First-principles data

| formula | symmetry | system | functional | remark | result |
|---|---|---|---|---|---|
| TiTaRe4 | F-43m | - | DFT (PBEsol) | - | density of electronic states g(E) within roughly 0.4 eV on either side of the Fermi level 1.112 states/eV per atom |
| VFe2Ni2 | C2/m | - | DFT (PBEsol) | not the ground state; doubtful | theoretical band-gap energy 0.00 eV |
| VMoWSi3C6 | P3m1 | superlattice with 1/1 periodicity | OFR2 | - | density of electronic states g(E) within roughly 0.4 eV on either side of the Fermi level 0.430 states/eV per atom |
| FeCl2 | - | sheet, two layers, parallel, Cl over a deeper Cl | DFT-LDA | - | WF 5.70 eV |
| TiSnS4 | P222_1 | superlattice with 2/2 periodicity | DFT (PBEsol) | - | me* 0.66 mₑ |
| BaCaSTe | P2_1/m | - | r2SCAN meta-GGA | doubtful | me* 0.41 mₑ |
| PrCuO3 | R-3c | - | MS-PBEl | - | density of electronic states g(E) within roughly 0.4 eV on either side of the Fermi level 0.879 states/eV per atom; spin polarisation of the electronic states near the Fermi level 66.82 %; largest local magnetic moment (spin contribution) 1.645 μB |
| TiPdAu | Cmme | superlattice with 2/2 periodicity | DFT (PBEsol) | - | ρ 12.32 g/cc; average nearest-neighbor distance 2.662 Å; unit cell dimension a 4.726 Å; b-axis lattice constant 8.483 Å; lattice parameter c 9.444 Å; average bond length from Au to its 10 closest atoms 2.797 Å |